Simulation summary

With r²SCAN, we obtain for Tl3Ho5 (P63/mcm) (remark: 4f levels left out) an energy above hull (E_hull) of 12 meV atom⁻¹.
Calculations on SnP3 (R-3m) with r²SCAN yield an energy above hull (E_hull) of 12 meV atom⁻¹.
Calculations on FeVSb (P-3m1) with r²SCAN yield an energy above hull (E_hull) of 242 meV atom⁻¹, an atomisation energy per atom of 3.91 eV/atom, a N(EF) of 0.28 per eV per atom, a bare linear specific-heat coefficient γb of 1.98 mJ/(mol K²), a ρ_calc of 7.83 g/cm3 and a heat of formation with spin-orbit effects included of 0.054 eV/atom.
With r²SCAN, we obtain for Ga2PdHf2 (P4/mbm) an energy above hull (E_hull) of 3 meV atom⁻¹.
With r²SCAN, we obtain for FeMnNbTi (F-43m) an energy above hull (E_hull) of 54 meV atom⁻¹.
Calculations on FrCuMnF6 (P-1) with r2SCAN+U yield an energy above hull (E_hull) of 0.0 meV atom⁻¹, a ρ_calc of 5.28 g/cm3 and a heat of formation with spin-orbit effects included of -2.592 eV/atom.
With r²SCAN, we obtain for ZnWV2 (P4/mmm) an energy above hull (E_hull) of 67 meV atom⁻¹.
With r²SCAN, we obtain for PdLa4N2 (Cmcm) an energy above hull (E_hull) of 77 meV atom⁻¹, a N(EF) of 0.43 per eV per atom and a bare linear specific-heat coefficient γb of 7.07 mJ/(mol K²).